With r²SCAN, we obtain for the (010) surface of In3P2As (Imm2) (12.6 Å film) an ionization potential (IP) of 5.26 eV.